Simulation summary

DFT-PBEsol run on Pb3HgTe4 (P4/mmm) finished: formation energy = -0.26 eV/atom
MACE-MPA-0 (machine-learned potential) run on orthorhombic Sr2NiAgSi6 (Amm2) finished: formation energy = -0.34 eV/atom
SevenNet-0 (machine-learned potential) run on Sc3O (P6322) finished: formation energy = -1.50 eV/atom
mBEEF run on tetragonal K2CrH5 (P4/mmm) (remark: doubtful: it includes the strain energy of another functional's geometry) finished: formation energy = -0.26 eV/atom
DFT-r2SCAN run on monoclinic BaCuSbSe3 (P2_1/m) finished: formation energy = -0.95 eV/atom
DFT (LDA) run on cubic Nb3Ge (Pm-3m) (remark: doubtful: it includes the strain energy of another functional's geometry) finished: formation energy = -0.21 eV/atom
SevenNet-l3i5 (machine-learned potential) run on tetragonal YScAu (I4mm) finished: formation energy = -0.55 eV/atom
TPSS run on rhombohedral In3GaP2Sb2 (R3m) (remark: doubtful: it includes the strain energy of another functional's geometry) finished: formation energy = -0.12 eV/atom
DFT-PBEsol run on trigonal FePd2Al3 (P-3m1) (remark: not the ground state) finished: formation energy = -0.67 eV/atom
DFT (LDA) run on ZnSiAs2 (Pna21) finished: formation energy = -0.16 eV/atom; vs experiment: ZnSiAs2 (I-42d): formation enthalpy -92.9 kJ/mol
DFT-r2SCAN run on rhombohedral Al2AsSb (R3m) finished: formation energy = -0.41 eV/atom
r2SCAN+D3(BJ) run on MgCdZnSe3 (Cm) finished: formation energy = -1.00 eV/atom
BLYP+D3(BJ) run on monoclinic CsNaZnS2 (C2/c) finished: formation energy = -1.47 eV/atom
r2SCAN+D3(BJ)-ATM run on tetragonal Cs2AsOF5 (I4mm) finished: formation energy = -2.58 eV/atom
rVV10 run on monoclinic ZrSnPtSe6 (Cm) finished: formation energy = -0.63 eV/atom
rMS-RPBEl run on rhombohedral Al3B2P3N2 (R3m) (remark: doubtful: it includes the strain energy of another functional's geometry) finished: formation energy = -0.15 eV/atom